amorphous In-Ga-Zn-O (In:Ga:Zn = 5:1:6), nearest metal to an H on metal at an O vacancy holding one H (charge +1) | LAK on r2SCAN geometries (remark: such values missed their lab check; a learned potential made the glass; some sites include a lasting rearrangement of the glass) | size of the quadrupole coupling C_Q of ⁶⁷Zn (mean over 8 sites where that is Zn): 17.0 MHz | size of the quadrupole coupling C_Q of ⁶⁷Zn (lowest of 8 sites where that is Zn): 10.4 MHz | size of the quadrupole coupling C_Q of ⁶⁷Zn (highest of 8 sites where that is Zn): 25.8 MHz | scatter (1σ) of the size of the quadrupole coupling C_Q of ⁶⁷Zn (over 8 sites where that is Zn): 4.9 MHz
trimolybdenum silicide (Mo₃Si) [Pm-3n], Pᵢ migration | PBEsol + harmonic transition-state theory on rescaled r2SCAN geometries and vibrations (remark: not checked against measurements; most of the impurity would be trapped at vacancies, so a measured diffusivity would be lower) | log10 of the diffusivity in m²/s (100 °C): -8.8 | log10 of the diffusivity in m²/s (400 °C): -8.2 | log10 of the diffusivity in m²/s (800 °C): -7.9 | activation energy of diffusion (Arrhenius slope at 400 °C): 0.10 eV | log10 of the diffusion prefactor D0 in m²/s (400 °C): -7.4
Ir in place of one Ru atom 3.9 Å below the stepped Ru(10-15) surface | r2SCAN+rVV10 on rescaled rev-vdW-DF2 geometries (remark: the same calculation in rev-vdW-DF2 missed its lab check on pure metals) | substitution energy (Ir taken from solid Ir, Ru returned to solid Ru): -0.22 eV
diamond-cubic Ge [Fd-3m], In on Ge's site next to N on Ge's site, at the measured lattice, charge 0 | r²SCAN (remark: such values missed their lab check; one k-point can split like atoms by about 0.3 eV) | initial-state Ge 2p binding-energy shift from the perfect crystal (mean over 3 atoms 2.6 Å from the defect's centre): 0.77 eV | initial-state Ge 2p binding-energy shift from the perfect crystal (mean over 3 atoms 3.3 Å from the defect's centre): -0.39 eV | initial-state Ge 2p binding-energy shift from the perfect crystal (mean over 5 atoms 4.0 Å from the defect's centre): 0.12 eV | initial-state Ge 2p binding-energy shift from the perfect crystal (mean over 2 atoms 4.3 Å from the defect's centre): -0.14 eV | initial-state Ge 2p binding-energy shift from the perfect crystal (mean over 2 atoms 4.7 Å from the defect's centre): 0.06 eV | initial-state Ge 2p binding-energy shift from the perfect crystal (one atom 4.8 Å from the defect's centre): 0.06 eV
pristine (0001) facet of hexagonal-phase La₂O₃, C atom (in C4F3; bonded to F and C, and to O of the surface; C-F 1.33 Å, C-C 1.46 Å, C-surface O 1.21 Å) of reacted hexafluorobutadiene (split into 3 × F (on La) and C4F3 (on La and O)), coverage 0.83 × 10¹⁴ cm⁻² | r2SCAN on r2SCAN+rVV10 geometries (remark: other products may be lower) | Bader charge of C (ground state): 1.60 e
C on Ga's site with added H near the interface of Al2O3 on GaN(0001), Ga-face GaN(0001)/Al₂O₃, interface no. 1, 5.9 Å on the GaN side | HISS (remark: one site in one model; not checked against measurements) | binding energy (positive if bound) relative to a free H atom (charge 0 before and after): 3.60 eV | binding energy (positive if bound) relative to a free H atom (Fermi level at the CBM of GaN): 3.60 eV
clean W(110) surface, band of the Mo-F stretch of F bonded to Mo and W (mixed with the W-F stretch of F bonded to Mo and W; 2 modes per cell) at the reacting site after the step MoF6 → MoF5* + F*, in-plane cell area of 1.1 nm² | r2SCAN+rVV10 (remark: such values missed their lab check in r2SCAN+rVV10; the product may have lower forms) | harmonic wavenumber (intensity-weighted mean): 473 cm-1
cadmium telluride (CdTe), nearest-neighbor V_Cd–Cl_Te pair, charge -1, atom: Cl with 3 Cd at 2.74 Å, part of the defect | r²SCAN | Bader charge of Cl (ground state): -0.67 e
gas-phase insertion TiCpCl3 + SiF2 → Ti(SiClF2)CpCl2 | transition-state theory with Eckart tunneling on ωB97M-V//ωB97X-D3(BJ) (remark: this method missed its lab check on rates; overstated, as the saddle lies below the reactants; may be far slower at low pressure) | log10 of the rate constant in cm³ molecule⁻¹ s⁻¹ (100 °C, high-pressure limit): -16.5 | log10 of the rate constant in cm³ molecule⁻¹ s⁻¹ (200 °C, high-pressure limit): -16.4 | log10 of the rate constant in cm³ molecule⁻¹ s⁻¹ (300 °C, high-pressure limit): -16.2 | log10 of the rate constant in cm³ molecule⁻¹ s⁻¹ (400 °C, high-pressure limit): -16.1
monoclinic zirconia, nearest-neighbor Hᵢ–Cl_O pair, charge -1, spin 1/2, on the O site with 3 Zr at a mean 2.09 Å, about C1 symmetry, nucleus: Zr with 7 O at 2.05 to 2.28 Å, 3.17 Å from the atom with the most spin | DD-PBE0 on HSE06 geometries (remark: hardly checked against measurements for such a metal; much of the isotropic part may be the PAW potential's error; the isotropic part is numerically unsure by about 3 MHz; the orbital term is left out, and may be large; the isotropic part lacks core polarization) | isotropic ⁹¹Zr hyperfine coupling a: 25.4 MHz
InGaZnO4 [P2/m], W on Ga's site, Ga and Zn ordered in rows, charge +1, spin 1, about Cs symmetry, nucleus: Ga with 5 O at 1.86 to 2.17 Å, 3.36 Å from the atom with the most spin, mean of 2 alike | r2SCAN on HSE06 geometries (remark: the isotropic part lacks core polarization; in a test radical the isotropic part was over 25% off the all-electron value) | isotropic ⁶⁹Ga hyperfine coupling a: 27.0 MHz | axial ⁶⁹Ga hyperfine coupling b (A∥ = a + 2b): 0.62 MHz
F adatom on Ir(100) | RPBE (remark: not checked against measurements) | adsorption energy from the free atom (negative if bound): -3.399 eV
amorphous In-Ga oxide (In:Ga = 1:5), O atom (bonded to 3 Ga; 3.45 Å from the defect) at interstitial H (charge -1; as H on metal; nearest metals Ga at 1.5 Å, Ga at 2.7 Å, Ga at 2.8 Å, Ga at 2.9 Å and Ga at 3.1 Å) | r²SCAN (remark: not checked against measurements; a learned potential made the glass; usually not the lowest form at this charge; without the cell's charged background, about 0.2 eV higher per unit of positive charge; with the core hole its sign may differ) | initial-state O 1s binding-energy shift (relative to its element's mean in the defect-free film): 0.48 eV | initial-state O 1s binding-energy shift (relative to the same atom without the defect): -0.04 eV
amorphous In-Ga-Zn-O (In:Ga:Zn = 4:1:1), O atom (bonded to 2 In and 1 Ga; 3.11 Å from the defect) at interstitial H (charge -1; as a hydroxyl; nearest metals Zn at 2.4 Å, In at 2.7 Å, In at 3.1 Å, Ga at 3.1 Å and Ga at 3.2 Å) | r²SCAN (remark: not checked against measurements; a learned potential made the glass; it may ionize in a larger cell; metals trap two of the electrons, and in HSE06 such forms are almost never as stable as charge +1; includes a lasting rearrangement of the glass; without the cell's charged background, about 0.2 eV higher per unit of positive charge; with the core hole its sign may differ) | initial-state O 1s binding-energy shift (relative to its element's mean in the defect-free film): 0.25 eV | initial-state O 1s binding-energy shift (relative to the same atom without the defect): 0.04 eV
a regular Ge-Ge bond with added F near the interface of nitrided GeO2 on Ge(001), 1.1 Å into the Ge from interface 2 | r²SCAN (remark: one site in one model; not checked against measurements) | passivation reaction energy (negative if exothermic) exchanging atoms with F2 molecules (Fermi level at mid-gap of Ge): -2.55 eV | passivation reaction energy (negative if exothermic) from HF, releasing 1/2 H2 (Fermi level at mid-gap of Ge): 0.27 eV
Si vacancy near the interface of nitrided SiO₂ on the polar faces of 4H-SiC, 5.8 Å into the 4H-SiC from interface 1, the Si face, (0001), of 4H-SiC against nitrided SiO2, at a site bonded to 4 C | r²SCAN (remark: one site in one model; the defect moves or rebonds away from this site; the same calculation in HSE06 missed its lab check) | effective correlation energy U (charge -1): 0.44 eV